First-principles data

LaCeCu2Bi2Sb2 [P4mm] was studied in r2SCAN+rVV10, where its theoretical E_gap equals 0.00 eV.
Within r2SCAN meta-GGA, hexagonal Mg3AgAl3Ge2 [P-62m, hexagonal] is found to have a theoretical E_gap of 0.00 eV.
CrTa2Te6 [C2/m] was studied in HSE06 hybrid DFT, where its theoretical E_gap equals 0.00 eV.
Within HSE06 hybrid DFT, tetragonal CeBiNpN2 [I4mm, tetragonal] is found to have a theoretical E_gap of 0.00 eV.
Within r2SCAN meta-GGA, monoclinic BiPoO4 [Cc, monoclinic] is found to have a theoretical E_gap of 1.22 eV.
trigonal V2WSe2S4 [P3m1, trigonal] was studied in r2SCAN+rVV10, where its theoretical E_gap equals 0.00 eV.
Within r2SCAN+rVV10, Fr2S2 [Immm] is found to have a theoretical E_gap of 1.59 eV.
rhombohedral KRa2Ni2F9 [R3m, rhombohedral] was studied in r2SCAN+U, where its theoretical E_gap equals 5.19 eV.